r2SCAN predicts that ScIr3B2 (space group P6/mmm) has a plasma frequency of 3.98 eV, a rms Fermi velocity of 7.63 ×10⁵ m/s, a resistivity times mean free path of 24.5 ×10⁻¹⁶ Ω m², a lowest plasma frequency of 3.71 eV, a highest plasma frequency of 4.10 eV and a resistivity times mean free path along best axis of 23.0 ×10⁻¹⁶ Ω m².
r2SCAN predicts that Pb4VO5(BO3) (space group P21/c) has a distance to the next valence band of 0.00 eV.
r2SCAN gives AgZnAl2 (space group C2/m) a plasma frequency of 8.57 eV, a rms Fermi velocity of 12.5 ×10⁵ m/s, a resistivity times mean free path of 8.74 ×10⁻¹⁶ Ω m², a lowest plasma frequency of 6.96 eV, a highest plasma frequency of 9.34 eV and a resistivity times mean free path along best axis of 7.49 ×10⁻¹⁶ Ω m².
r2SCAN gives MgPt5Sb (space group P4/mmm) a resistivity times mean free path along worst axis of 17.8 ×10⁻¹⁶ Ω m².
r2SCAN predicts that RbNpVO6 (space group C2) has an electron effective mass of 5.50 m_e.
r2SCAN predicts that MnFe3Si8 (space group P4/mmm) has a reflectance (450 nm) of 43 %, a reflectance (550 nm) of 45 %, a reflectance (633 nm) of 43 % and a reflectance (650 nm) of 43 %.
r2SCAN predicts that V3Ga2C (space group P4_132) (remark: metallic, and in good metals electrons carry most of the heat) has a bulk over shear modulus of 1.65, a longitudinal sound speed of 7.28 km/s, a transverse sound speed of 4.22 km/s, a mean sound speed of 4.68 km/s, a Debye temperature of 608 K and a minimum lattice thermal conductivity of 1.7 W/(m K).
r²SCAN+U gives AcFeTeO6 (space group P-31c) a magnetic moment of 0.0 μB/atom.
r2SCAN predicts that ScGa2 (space group Cmmm) has a nearest neighbours (Ga–Ga) of 2.74 Å and a nearest neighbours (Sc–Ga) of 2.80 Å.
r²SCAN+U predicts that Na2AlCrO4 (space group P2/m) has a quadrupole coupling size (Cr) of 4.12 MHz and a highest NQR line (Cr) of 2.28 MHz.
r2SCAN predicts that Mn2Pd3In (space group Cmmm) has an interband ε2 (0.5 eV) of 68, an interband ε2 (0.75 eV) of 40, an interband ε2 (1 eV) of 33, an interband ε2 (1.25 eV) of 26, an interband ε2 (1.5 eV) of 24 and an interband ε2 (2 eV) of 24.
r2SCAN predicts that Pt2Ge5 (space group C2/c) has a reflectance (450 nm) of 57 %, a reflectance (550 nm) of 58 %, a reflectance (633 nm) of 59 % and a reflectance (650 nm) of 58 %.
HSE06 gives RhSbTe (space group Pca21) a calculated least direct gap of 0.89 eV, a calculated band gap with spin-orbit coupling of 0.63 eV and a calculated least direct gap with spin-orbit coupling of 0.83 eV.
r²SCAN+U gives ZnNiPt2O6 (space group Cmmm) an electrons per atom (filled shells, Zn 3d) of 9.9, a band centre from the valence band top (filled shells, Zn 3d) of -5.31 eV, an electrons per atom (filled shells, Ni 3d) of 8.4, a band centre from the valence band top (filled shells, Ni 3d) of -2.17 eV, an electrons per atom (filled shells, Pt 5d) of 7.6 and a band centre from the valence band top (filled shells, Pt 5d) of -4.21 eV.
r²SCAN+U gives MgFe2Cr3O8 (space group Cm) a distance to the next valence band of its spin of 0.78 eV.
r²SCAN+U gives Mn2O3 (space group R-3) a hole mass (in the ab plane) of 2.8 m_e and a hole mass (along c) of 22 m_e.
r2SCAN gives Ca2As3 (space group P2/c) a mean Bader basin volume (Ca) of 14.3 Å³ and a mean Bader basin volume (As) of 30.5 Å³.
r2SCAN gives Sc3IrAg (space group Cmcm) a field gradient Vzz (Ag) of -2.36 ×10²¹ V/m² and a field gradient's asymmetry (Ag) of 0.01.
r2SCAN predicts that CaBi2Ta2O9 (space group Cmc21) has a hole mass (along c) of 3.8 m_e, a hole mass (along b) of 5.4 m_e and a hole mass (along a) of 7.7 m_e.
r2SCAN predicts that Sc4RuGa12 (space group Im-3m) (remark: metallic, and in good metals electrons carry most of the heat) has a bulk over shear modulus of 2.36, a longitudinal sound speed of 4.85 km/s, a transverse sound speed of 2.52 km/s, a mean sound speed of 2.82 km/s, a Debye temperature of 327 K and a minimum lattice thermal conductivity of 0.83 W/(m K).
r2SCAN gives Ni7Rh2Cu2 (space group P-1) a resistivity times mean free path along worst axis of 13.4 ×10⁻¹⁶ Ω m² and a spin polarisation of current of 64 %.
r²SCAN+rVV10 gives BaV2F12 (space group C2) a quadrupole coupling size (V) of 0.930 MHz and a highest NQR line (V) of 0.184 MHz.
r2SCAN predicts that CaTc2F11 (space group I4/mcm) has a nearest neighbours (Tc–F) of 1.81 Å and a nearest neighbours (Ca–F) of 2.39 Å.
r²SCAN+rVV10 predicts that CuAsBr (space group R-3m) has a mean Bader charge (Cu) of 0.49 e, a mean Bader charge (As) of 0.00 e and a mean Bader charge (Br) of -0.49 e.
r²SCAN+rVV10 gives RbAgAuBr6 (space group P1) a mean Bader charge (Rb) of 0.86 e, a mean Bader charge (Ag) of 0.62 e, a mean Bader charge (Au) of 0.55 e and a mean Bader charge (Br) of -0.34 e.
r2SCAN predicts that Zr2Pt9In (space group P4/mmm) has a unscreened plasma energy of free electrons of 2.85 eV, a least unscreened plasma energy over polarisations of 2.62 eV, a lowest plasmon of 12.86 eV, a sunlight absorbed by an opaque piece of 42 %, a daylight through a 10 nm film of 11 % and a width of hyperbolic range of 0.00 eV.
r²SCAN+rVV10 gives (H3O)2HfF6 (space group C2/c) a quadrupole coupling size (O) of 8.44 MHz and a highest NQR line (O) of 2.53 MHz.
r²SCAN shifted to the HSE06 gap + spin-orbit coupling predicts that CaPbMgCl6 (space group P-31c) has a refractive index at long wavelengths of 1.85, an electronic permittivity of 3.41, a refractive index at 589 nm of 1.89, a birefringence at long wavelengths of 0.019, a birefringence at 589 nm of 0.020 and a Abbe number of 24.
r2SCAN predicts that La3AlGe (space group Fmmm) has an electrons per atom (filled shells, La 5d) of 2.2, a band centre from the Fermi level (filled shells, La 5d) of -1.77 eV, an electrons per atom (filled shells, La 4f) of 0.2, a band centre from the Fermi level (filled shells, La 4f) of -1.17 eV, an electrons per atom (filled shells, Al 3p) of 2.1 and a band centre from the Fermi level (filled shells, Al 3p) of -1.58 eV.
r2SCAN gives Ba3Mg7Au4 (space group C2/m) a states at Fermi level with spin-orbit coupling of 0.59 per eV per atom.
r2SCAN gives Ba2PdZn3Ge4 (space group P-4m2) an interband ε2 (3 eV) of 12 and an interband ε2 (5 eV) of 7.5.
r²SCAN+U gives CaLaTi2O6 (space group Pc) a magnetisation of 0.098 T.